Calculated properties

| Compound | Space group | System | Theory | Remark | Result |
|---|---|---|---|---|---|
| hexagonal Ga1 Li1 Yb1 | P$\bar{6}$m2 | - | MACE-MPA-0 (machine-learned potential) | - | lowest zone-center optical phonon frequency (negative if imaginary) 41.95 cm^-1 |
| WPd7 | I4/mmm | at 3 GPa | PBEsol | - | cell volume per atom 14.4 Å³/atom |
| Sn4H8N2S2 | C2/c | - | r2SCAN+rVV10 | - | E$_f$ 0.20 eV per atom |
| Na4WO5 | I4 | - | HSE06 | - | bulk modulus K 44 GPa |
| hexagonal In1 Pd3 Sn2 | P6/mmm | P6/mmm ordered phase, 30% dissimilar pairs | r2SCAN | doubtful | relative energy vs. the P6/mmm ordering with 60% heteroatomic pairs 31.61 meV per atom |
| tetragonal Ag2 As2 Ba1 | I4/mmm | uniaxial strain ∥ [001]: +0.8% | PBEsol | - | spectral reflectance at 589 nm 38.59 %; n(589 nm) 2.703; extinction coefficient k at 589 nm 1.974; n(193 nm) 1.378; extinction coefficient k at 193 nm 1.845 |
| hexagonal Al1 Ni1 Pd1 Ti1 | P$\bar{6}$m2 | - | PET-OMat-S (machine-learned potential) | - | E$_f$ -0.61 eV per atom |
| hexagonal C2 Si1 Ti4 Zn1 | P$\bar{6}$m2 | - | r2SCAN | - | E$_f$ -0.78 eV per atom |
| monoclinic C$_4$H$_7$BrINS$_2$ | Cc | - | PET-OMAD-S+D3(BJ) (machine-learned potential) | - | lowest zone-center optical phonon frequency (negative if imaginary) -42.69 cm^-1 |
| orthorhombic Ca1 Cd1 Mg2 Se1 Te3 | Fmm2 | - | PBEsol | - | energy relative to the ordered Immm structure 17.05 meV per atom |
| rhombohedral Hf2 Mn3 Ta1 | R$\bar{3}$m | - | LDA | - | net magnetization 0.31 Bohr magnetons per atom |
| monoclinic Ag3 In5 | Cm | - | r2SCAN | - | theoretical density 8.343 g/cm3; avg. NN distance r$_{NN}$ 2.895 Å; a-axis lattice constant 18.51 Å; unit cell dimension b 3.298 Å; unit cell dimension c 5.882 Å; conventional-cell β 95.70 deg |
| monoclinic ordered Hf$_{0.5}$Ti$_{0.5}$Se$_2$ | C2 | - | HSE06+D3(BJ) | doubtful: it includes the strain energy of another functional's geometry | E$_f$ -1.38 eV per atom |
| monoclinic C1 F3 I3 Si1 | C2/m | at p = 3 GPa | r2SCAN+D3(BJ) | doubtful | CBM effective mass 0.89 m_e |
| Pb2H3Br | P-3m1 | - | r2SCAN | - | cell volume per atom 17.9 Å³/atom |
| trigonal Hf1 S3 Sn1 Te1 | P3m1 | - | PET-OMat-S (machine-learned potential) | doubtful: it includes the strain energy of another functional's geometry | E$_f$ -0.85 eV per atom |